Within GGA-PBEsol, GaZr₂ in I4/mcm (in the Zr₂Ni lattice) is found to have a density of states within about 0.2 eV of the Fermi level of 0.808 states/eV per atom.